We ran DFT (r2SCAN) on Cs<sub>2</sub>Se<sub>2</sub>O<sub>7</sub> (space group P1) and found that its crystallographic density D<sub>x</sub> is 3.77 g cm⁻³ and its cohesive energy is 3.60 eV atom⁻¹.
When Nb<sub>7</sub>Ge (space group P4/mmm) (nonmagnetic calculation) is calculated with DFT (r2SCAN), the crystallographic density D<sub>x</sub> is 8.52 g cm⁻³, the cohesive energy is 6.27 eV atom⁻¹ and the density of states at the Fermi level is 0.794 per eV per atom.
We ran DFT (r2SCAN) on Cu<sub>2</sub>ZrO<sub>3</sub> (space group P-1) and found that its crystallographic density D<sub>x</sub> is 5.54 g cm⁻³, its energy relative to the most stable decomposition products is 61 meV/atom and its cohesive energy is 5.73 eV atom⁻¹.
We ran DFT (r2SCAN) on AcThPO2 (space group P3m1) and found that its crystallographic density D<sub>x</sub> is 8.36 g cm⁻³, its energy relative to the most stable decomposition products is 110 meV/atom and its cohesive energy is 6.81 eV atom⁻¹.
When ordered AgGa<sub>0.5</sub>Al<sub>0.5</sub>Te<sub>2</sub> (space group I-4) is calculated with DFT (r2SCAN), the crystallographic density D<sub>x</sub> is 5.56 g cm⁻³, the energy relative to the most stable decomposition products is 1 meV/atom and the cohesive energy is 3.04 eV atom⁻¹.
When Ag<sub>4</sub>NiTe<sub>4</sub> (space group P2<sub>1</sub>/c) is calculated with r²SCAN+rVV10, the crystallographic density D<sub>x</sub> is 8.09 g cm⁻³, the energy relative to the most stable decomposition products is 43 meV/atom, the cohesive energy is 3.16 eV atom⁻¹ and the density of states at the Fermi level is 0.20 per eV per atom.
We ran DFT (r2SCAN) on Li2ScGa (space group F-43m) and found that its crystallographic density D<sub>x</sub> is 3.09 g cm⁻³, its energy relative to the most stable decomposition products is 42 meV/atom, its cohesive energy is 2.81 eV atom⁻¹ and its density of states at the Fermi level is 0.11 per eV per atom.
We ran DFT (r2SCAN) on Sr3VSb3 (space group I-4m2) and found that its crystallographic density D<sub>x</sub> is 4.56 g cm⁻³, its energy relative to the most stable decomposition products is 179 meV/atom, its cohesive energy is 3.38 eV atom⁻¹ and its density of states at the Fermi level is 0.50 per eV per atom.
We ran DFT (r2SCAN) on TiP-type HfAs (space group P63/mmc) and found that its crystallographic density D<sub>x</sub> is 10.65 g cm⁻³, its energy relative to the most stable decomposition products is -192 meV/atom, its cohesive energy is 5.77 eV atom⁻¹ and its density of states at the Fermi level is 0.29 per eV per atom.
We ran DFT (r2SCAN) on InAlO (space group P2<sub>1</sub>/m) and found that its crystallographic density D<sub>x</sub> is 5.34 g cm⁻³, its energy relative to the most stable decomposition products is 73 meV/atom, its cohesive energy is 4.71 eV atom⁻¹ and its density of states at the Fermi level is 0.19 per eV per atom.
We ran DFT (r2SCAN) on Ba<sub>2</sub>In<sub>2</sub>SnN<sub>4</sub> (space group P-1) and found that its crystallographic density D<sub>x</sub> is 5.30 g cm⁻³, its energy relative to the most stable decomposition products is 79 meV/atom, its cohesive energy is 3.89 eV atom⁻¹ and its density of states at the Fermi level is 0.36 per eV per atom.
We ran r²SCAN+U on SrMnGeO<sub>5</sub> (space group P2<sub>1</sub>2<sub>1</sub>2<sub>1</sub>) and found that its crystallographic density D<sub>x</sub> is 5.35 g cm⁻³ and its energy relative to the most stable decomposition products is -5 meV/atom.